DFT results

Crystal & System & Method & Remark & Zn 2p core-level shift (CLS) from the mean Zn binding energy in the pristine film [eV] \\
\hline
a-InGaZnO4 & Zn atom (with a share of the trapped electrons; neighbours O at 2.07, 2.09 and 2.11 Å; nearest metal Zn at 2.79 Å; 1.62 Å from the defect) at an O vacancy (charge 0; the missing O was bonded to 1 In and 3 Zn; nearest metals Zn at 1.6 Å, In at 1.7 Å, Zn at 1.8 Å, Zn at 2.8 Å and Zn at 3.3 Å) & HSE06 ΔSCF on r2SCAN geometries & not checked against measurements; a learned potential made the glass; includes a lasting rearrangement of the glass & 0.29 \\
a-InGaZnO (In:Ga:Zn = 1:1:4) & Zn atom (with a share of the trapped electrons; neighbours O at 1.93 and 2.03 Å; nearest metal Zn at 2.42 Å; 1.53 Å from the defect) at an O vacancy (charge 0; the missing O was bonded to 1 In and 3 Zn; nearest metals Zn at 1.5 Å, Zn at 1.7 Å, Zn at 1.8 Å, In at 2.3 Å and Zn at 3.3 Å) & HSE06 ΔSCF on r2SCAN geometries & not checked against measurements; a learned potential made the glass & 0.80 \\